HISS run on 4H-SiC, Y_Si, k configuration on the Si sublattice, M(q = 0) = 1 μ_B, M(q = -1) = 0 μ_B (remark: this method missed its lab check) finished: (0/-1) defect level above the top of the valence band = 1.05 eV, (0/-1) defect level below the bottom of the conduction band = 2.63 eV
r2SCAN run on monoclinic ZrO2 (P21/c), Mg on Zr's site next to Y on Zr's site, charge -1 (remark: such values missed their lab check) finished: initial-state ΔEB(O 1s), defective minus perfect crystal, for a single atom 2.9 Å from the defect centre (highest signed value of 3 site types there) = 2.14 eV, O 1s binding energy shift relative to defect-free bulk in the initial-state approximation (single atom 3.1 Å from the defect centre) = -0.36 eV, O 1s binding energy shift from the defect-free crystal in the initial-state approximation, for one atom 3.2 Å from the defect centre (lower value of 2 site types at this distance) = -0.51 eV, initial-state ΔEB(O 1s) w.r.t. perfect crystal (one atom at r = 3.2 Å from defect center, higher-valued of 2 site types at this r) = -0.26 eV, O 1s binding energy shift from the defect-free crystal in the initial-state approximation, for one atom 3.9 Å from the defect centre (lower value of 2 site types at this distance) = -0.37 eV, initial-state ΔEB(O 1s) w.r.t. perfect crystal (one atom at r = 3.9 Å from defect center, higher-valued of 2 site types at this r) = -0.27 eV
HSE06 (relaxed in HSE06) run on substitutional N at the O site in a-InGaZnO with In:Ga:Zn = 4:1:1, EF = EC, with ½N2 and ½O2 as reference states (remark: a learned potential made the glass; not checked against measurements, and a related check on crystals missed) finished: formation energy standard deviation among defect sites, charge +1 = 0.39 eV
RPBE on rescaled r²SCAN geometries run on Al (No. 225), Ar_i, ground-state configuration, Ar kicks out Al and occupies its site, 15 Al neighbours, host Al off lattice sites, μ_Ar from Ar(g) (remark: not checked against measurements; the small cell strains the interstitial, raising its energy) finished: solution energy E_sol excluding zero-point energy = 7.62 eV, dissolution energy with r2SCAN zero-point correction = 7.65 eV
r2SCAN run on amorphous W64B20N16 with one W atom replaced by In, site average (remark: not checked against measurements; a learned potential made the glass) finished: E_sub with μ_In and μ_W set to the bulk elements = 2.35 eV
RPBE ΔSCF on r²SCAN+rVV10 geometries run on (110) surface of molybdenum with a 2×1 superstructure of oxygen in threefold hollows at half-monolayer coverage, surface Mo atom (bonded to 2 O and 10 Mo, and to O of the adsorbate; 1.0 Å below the adsorbate-free surface's top heavy atom) beside reacted Ti(OiPr)4 (split into C9H21O3Ti (on Mo and O) and C3H7O (on Mo)), surface coverage 0.55 nm⁻² (remark: its lab check passed, but had no case like this; other products may be lower) finished: EB(Mo 3d5/2) (EF = 0, calibrated to one experimental line) = 228.33 eV, Mo 3d5/2 relative binding energy (substrate line set to zero) = 0.43 eV
BEEF-vdW on rev-vdW-DF2 geometries run on adsorbate-free Ni(111) surface, ordered monolayer of the phosphonic acid C6H7O3P (R-PO(OH)2 → RPO3* + H2, R = phenyl), molecules packed at 3.21 per nm², 1 to a cell (remark: this kind of calculation missed its lab check; such changes were mostly too negative) finished: work function change upon coating = -1.05 eV
r²SCAN+rVV10 run on InGaZnO4 (amorphous, surface OH: 6.9 nm⁻²), band of the O-H stretch of OH bonded to Ga and Mo (one mode per cell) at the reacting site before the step O-MoO2Cl* + H2O → O-MoO2(OH)* + HCl (earlier: MoO2Cl2 binds at O-H and loses Cl as HCl), 1.2 nm² supercell (remark: one small patch, and a learned potential made the glass) finished: mean bond distance of the stretching bonds = 0.962 angstrom, longitudinal interatomic force constant (Cartesian IFC) of the bond = 49.9 eV/Å²
B3LYP-D4/C-PCM run on first transition state in the aqueous cleavage of the Si-H bond of Si-H at a corner of a ten-atom cage cut from silicon and capped with H, as on a (111) face (a cluster model of silicon) by water (helped by H3PO4), 3 further explicit waters, etchant at 1 mol/L, associative path; at this point: Si-O forms and H transfer finished: Si–H distance to the leaving group = 1.569 angstrom, magnitude of the imaginary wavenumber = 401 cm^-1, bond-forming Si–O distance = 1.807 angstrom, entering group–reaction centre–leaving group angle = 81 deg
HSE06 run on ordered In0.125Al0.875N (No. 8), Au_In, ordered phase of the alloy finished: highest thermodynamically stable charge state = 1 e, minimum stable charge q_min = -2 e
HSE06 ΔSCF on r²SCAN+rVV10 geometries run on fluorinated monoclinic HfO2(001) surface with 7.6 bridging F atoms per nm², O atom (in C5HF6O2; bonded to C, and to Hf of the surface; one of 2 alike) of reacted hexafluoroacetylacetone (enol) (split into C5HF6O2 (on Hf) and H (on O)), surface coverage 0.95 nm⁻² (remark: its lab check passed, but had no case like this; one of several forms of this termination; the surface is metastable, as it has a lower form; other products may be lower) finished: binding energy Eb of the oxygen 1s level with respect to the vacuum level of the surface without adsorbates (calibrated to one measured line) = 537.84 eV, O 1s relative binding energy (substrate line set to zero) = 1.36 eV
ωB97X-D3(BJ) run on the reactant complex of the gas-phase abstraction Ga(C2H5)3 + Cl → Ga(C2H4)(C2H5)2 + HCl, doublet finished: r(C–H) of the scissile bond = 1.10 angstrom, Mayer bond order of the reaction's scissile C–H bond = 0.97, Cl-H internuclear distance for the bond formed in going from reactants to products = 3.19 angstrom, chlorine-hydrogen bond order from Mayer analysis for the bond that the reaction forms = 0.00
PBEsol run on α-In2Se3-type monolayer In2SeTe2 (Se-In-Te-In-Te, bottom to top), the polar form is the one with its fourfold metal below, in a form with sixfold metals and the middle anion off-centre, on its own relaxed lattice (remark: not checked against measurements; rough, as the gap is nearly or fully closed; the gap closes away from the polar form, so it's sensitive to the k-mesh) finished: energy relative to the polar phase = -41.60 meV per 5-atom cell
HSE06 run on ordered In0.5Al0.5P (No. 115), Cu_Al (remark: not converged with the cell's size; less sure for a partly filled d or f shell; this method missed its lab check) finished: (0/-1) defect level above the top of the valence band = 0.34 eV, (0/-1) defect level below the bottom of the conduction band = 1.92 eV
r2SCAN run on zircon-type HfSiO4, (P_Si–N_O) defect complex, most stable geometry for each charge state (remark: not checked against measurements) finished: (+1/0) defect level above the top of the valence band = 0.93 eV, pressure coefficient of ε(+1/0) − EV = -5 meV/GPa, linear pressure coefficient of E_CBM − ε(+1/0) = 30 meV/GPa
RPBE//rev-vdW-DF2 run on dissociation of adsorbed N2O into adsorbed NO and N on O-precovered Rh(111) (9.9 O atoms per nm²), 1.01 nm² surface supercell (remark: the barrier may be far too high, as the path may not begin at the reactant's lowest pose; the layer rearranges into a higher form than its reference, and a lower one may exist; the search may have missed a lower arrangement of the layer; the saddle is mainly another motion than the bond's breaking) finished: transition-state level on the energy profile, with the gas-phase reactant as zero = 1.95 eV
PBEsol ΔSCF on r²SCAN+rVV10 geometries run on hydroxylated (111)-oriented slab of bixbyite Y2O3 with 3.1 bridged OH groups per nm², Cl atom (in Cl3Hf; bonded to Hf; accepting an H bond from O) of reacted HfCl4 (split into Cl3Hf (on O and Y) and Cl (on Y)), surface coverage 0.52 nm⁻² (remark: its lab check passed, but had no case like this; other products may be lower) finished: binding energy Eb of the chlorine 2p3/2 level with respect to the vacuum level of the surface without adsorbates (calibrated to one measured line) = 202.25 eV
B3LYP-D4/C-PCM run on intermediate in the aqueous cleavage of the In-O bond of In(OH)F(H2O)-OIn(OH)2(H2O) (a cluster model of In2O3) by H2O2 (keeping its O-O bond), 3 further explicit waters, etchant at 1 mol/L, a path on which the metal first binds the new group; at this point: with the bond whole and a new group other than water on the metal finished: In–O distance to the leaving group = 2.188 angstrom
rev-vdW-DF2//r²SCAN+rVV10 run on bare NiO(100), etch step COF2(g) → COF (on 1 Ni and 1 O) + F (on 2 Ni), with the surface's Ni-O parted (COF2 breaking its C-F bond), 1.38 nm² cell (remark: not checked against measurements; no Hubbard U) finished: energy of the product relative to the separated reactants = -0.68 eV
PBE0-D3(BJ)//ωB97X-D3(BJ) run on reactant complex (RC) for the ligand-exchange reaction WH2Br3 + SiH4 → WH3Br2 + SiH3Br in the gas phase, doublet state (remark: not checked against measurements; strong spin-orbit coupling is left out) finished: H(298 K) − ΣH(free reactants, 298 K) = -21.3 kJ/mol
binary-encounter-Bethe (BEB) theory on G0W0 levels//ωB97X-D3(BJ) run on gaseous HfCp(NMe2)2, name: (cyclopentadienyl)bis(dimethylamido)hafnium (remark: not checked against measurements) finished: maximum total EI cross section = 36.0 Å², incident electron energy at maximum ionization cross section = 69 eV
rev-vdW-DF2 run on bare iridium (111) substrate, band of the rock of CH3 bonded to Pt (6 modes per cell) at the reacting site after the step Pt(MeCp)Me3 → C9H15Pt* + H* (Pt(MeCp)Me3 dissociates at a C-H bond of the ring's methyl), 1.0 nm² supercell (remark: not checked against measurements; the product may have lower forms) finished: absolute IR intensity A per cell (E-field perpendicular to the surface) = 15 km/mol
r²SCAN molecular dynamics run on β-Si3N4(10-10) with 4.5 NH2 and 4.5 NH per nm², recoil ejection of N from the surface, kick along the outward normal to the N atom, which has 3 N-Si bonds to the surface and lies 2.70 Å below the highest atom, 1.32 nm² cell at 0 K, one trajectory after a recoil of 17.59 eV finished: vertical rise Δz of N at 47.71 fs = 3.51 angstrom, vertical rise Δz of N at 59.71 fs = 4.04 angstrom, vertical rise Δz of N at 71.71 fs = 4.56 angstrom
HSE06 run on diamond cubic Si, (Se_Si–B_Si) defect complex, charge 0, spin 1/2, about Cs symmetry, nucleus: Si with 4 Si at 2.36 to 2.37 Å, 5.87 Å from the atom with the most spin, mean of 2 alike (remark: probably depends on the cell's size; the isotropic part lacks core polarization) finished: isotropic hyperfine interaction with the ²⁹Si nucleus = -15.6 MHz, ²⁹Si anisotropic hyperfine parameter b (with A∥ = a + 2b) = -0.41 MHz
r²SCAN+rVV10 run on Sb_4 on O-terminated TiN(111), O filling every site of the next N layer, most favorable stacked or standing-up configuration (remark: an idealized termination) finished: shortest Sb-Sb bond length in the cluster = 2.82 angstrom, closest contact with a surface O atom = 3.59 angstrom, Bader charge transfer from the cluster to the support (positive when the cluster loses electrons) = 0.15 e, ms of the cluster (Hirshfeld, net) = 0.0 Bohr magnetons, E_adh, frozen free-cluster reference (positive = bound) = 0.59 eV
ωB97M-V/C-PCM//B3LYP-D4 run on the aqueous cleavage of the Ga-As bond of Ga(OH)2(H2O)-AsH2 (a cluster model of GaAs) by HCl, 3 further explicit waters, etchant at 1 mol/L, its parts already together, a path on which the metal first binds the new group (remark: this method missed its lab check; includes the metal's uptake of water; the metal may hold too few waters) finished: Gibbs free energy of the reactant complex relative to the separated reactants at 25 °C = -33.0 kJ/mol, ΔG of TS1 for Ga-Cl bond formation at 25 °C with respect to the separate reactants = -28.3 kJ/mol, G_rel of the 1st intermediate (intact bond, new metal-bound group other than H2O, T = 25 °C, referenced to separated reactants) = -68.3 kJ/mol, Gibbs free energy of the second transition state (H transfer) relative to the separated reactants at 25 °C = 25.1 kJ/mol, relative Gibbs energy ΔG of INT2 (bond uncleaved, incoming non-water group bound to the metal, 25 °C, separated reactants as zero) = -20.9 kJ/mol, relative free energy of the product complex (PC) at 25 °C, with the sum of the isolated reactants set to zero = -44.7 kJ/mol
DD-r²SCAN run on beta-Ga2O3 (No. 12), (Vac_Ga–N_O) defect complex, Ga site with 4 O neighbours at a mean 1.84 Å and O site with 3 Ga neighbours at a mean 1.87 Å, magnetic moment 1 μ_B at q = -1 and 0 μ_B at q = -2, metastable configuration at q = -2 (remark: one charge is never the lowest (negative U); the host also self-traps holes; such values missed their lab check) finished: vertical emission energy for radiative hole capture at charge state -2 = 2.78 eV
HSE06 run on Sn on Ga's site with added H near the interface of amorphous HfO2 on amorphous InGaZnO4, 1.2 Å into the amorphous InGaZnO4 from interface 1 (remark: one site in one model) finished: net spin magnetic moment in charge state 0 = 0.00 Bohr magnetons
r²SCAN with half a core hole run on amorphous In-Ga oxide (In:Ga = 1:2), O atom (neighbours Ga at 1.89 Å (which has 5 O), In at 2.11 Å (5 O), In at 2.14 Å (5 O), In at 2.36 Å (6 O)), defect-free, quenched sample 4, 1 eV broadening, energy scale calibrated to ZnO's measured peak (remark: such values missed their lab check; a learned potential made the glass) finished: X-ray absorption onset E_onset at the O K edge (0.25 Mb criterion) = 531.65 eV, O K-edge XAS intensity-weighted average energy (IWAE, 528–548 eV) = 539.01 eV, photon energy of the 1st of 5 absorption maxima at the oxygen K edge = 533.4 eV, O K-edge absorption peak energy (2nd of 5 peaks) = 534.9 eV, hν at O K-edge XAS peak 3 of 5 = 536.6 eV, location of the 4th of 5 maxima in the O K-edge absorption cross-section = 540.6 eV
r2SCAN run on an O vacancy near the interface of amorphous Al2O3 on bixbyite In2O3(001), 0.1 Å into the amorphous Al2O3 from interface 1 (remark: one site in one model; one charge is only metastable; a nearby site is lower; a lower state of another sort isn't counted; includes a wider rearrangement of the stack; a lower structure may be missing; the same calculation in HSE06 missed its lab check) finished: charge-transition level (+2/0) above the valence band edge of bixbyite In2O3 = 1.78 eV
PBEsol on HSE06 geometries run on Al2O3 on As-terminated In0.5Ga0.5As(001), regular As-As bond with added 2 H (charge 0; 1.2 Å into the In0.5Ga0.5As from the interface; nearest its centre are As at 1.2 Å, H at 1.4 Å and In at 2.5 Å) in a stack (remark: atoms' shifts narrowly missed their lab check; one small model of the interface; the alloy is an ordered stand-in; atoms move off their sites) finished: initial-state As 3d binding energy shift due to the defect, for a single atom 1.2 Å from the defect centre = -0.21 eV, initial-state In 3d binding energy shift due to the defect, for a single atom 2.5 Å from the defect centre = 0.14 eV, initial-state As 3d binding energy shift due to the defect, for a single atom 2.6 Å from the defect centre = -0.06 eV, initial-state Ga 2p binding energy shift due to the defect, for a single atom 2.7 Å from the defect centre = 0.09 eV, initial-state O 1s binding energy shift due to the defect, for a single atom 3.0 Å from the defect centre = 0.03 eV, initial-state Al 2p binding energy shift due to the defect, for a single atom 3.2 Å from the defect centre = 0.07 eV
rev-vdW-DF2 with HSE06 band edges run on zircon-type ZrSiO4, N_O, using elemental reference phases for the atomic chemical potentials (remark: not checked against measurements) finished: ΔHf (EF = E_VBM + Eg/2) = 4.48 eV, ground-state defect charge for EF − EV = Eg/2 = -1 e